Simulation summary

compound & case & theory & remark & result \\
\hline
bare (001) surface of the monoclinic polymorph of HfO$_2$ & ordered monolayer of the thiol C2H6S (R-SH → RS* + H*, R = ethyl, H* on a surface anion) & rev-vdW-DF2 & this kind of calculation missed its lab check & packing density with the lowest energy per molecule (out of 2.53 and 3.79) 2.53 molecules/nm² \\
bare Mo(110) surface & ordered monolayer of the carboxylic acid C13H23F3O2 (R-COOH → RCOO* + ½ H2, R = 12,12,12-trifluorododecyl) & r2SCAN+rVV10 on rev-vdW-DF2 geometries & this kind of calculation missed its lab check; at one density or more, a carboxylate has bent over, and binds through its carbon too & packing density with the lowest energy per molecule (out of 3.58, 4.09 and 4.77) 3.58 molecules/nm² \\
pristine Cu$_2$O(111) & ordered monolayer of the phosphonic acid C11H25O4P (R-PO(OH)2 → RPO3H* + H*, R = 11-hydroxyundecyl, H* on a surface anion) & optB88-vdW on rev-vdW-DF2 geometries & this kind of calculation missed its lab check; a non-stoichiometric surface may be more stable; at one density or more, not every molecule is bonded to the surface; at one density or more, protons moved, so the layer isn't quite the equation's product; at one density or more, includes a rearrangement of the surface & packing density with the lowest energy per molecule (out of 3.23 and 4.84) 3.23 molecules/nm² \\
bare Cu(100) surface & ordered monolayer of the phosphonic acid C6H7O3P (R-PO(OH)2 → RPO3* + H2, R = phenyl) & rev-vdW-DF2 & this kind of calculation missed its lab check & packing density with the lowest energy per molecule (out of 3.94, 4.51 and 5.26) 3.94 molecules/nm² \\